Task: estimate the hybrid DFT (HSE06) result for H on C's site in C (Fd-3m) (charge +1, H relaxed off the site) (remark: from a small supercell, whose images affect the defect strongly).
Answer: distance from H to C (the nearest C among the neighbors of H and of its starting site) 1.05 Å, stretching force constant between H and C (the nearest C among the neighbors of H and of its starting site) 35.6 eV/Å², distance from H to C (the 2nd to 4th nearest C among the neighbors of H and of its starting site) 1.99 Å and stretching force constant between H and C (the 2nd to 4th nearest C among the neighbors of H and of its starting site) 1.4 eV/Å²

Task: estimate the DFT-PBEsol result for interstitial H in 4H-silicon carbide (4H polytype, charge +1) (remark: rough, as it relaxed to another structure than r2SCAN's; that move may be an artifact of one k-point; rough, as its distortion may be an artifact of one k-point).
Answer: distance from H to C (the nearest C) 1.14 Å, distance from H to Si (the 2 nearest Si) 1.88 Å, distance from H to C (the 2nd to 3rd nearest C) 2.14 Å, distance from H to Si (the 3rd nearest Si) 2.18 Å and distance from H to C (the 4th nearest C) 2.44 Å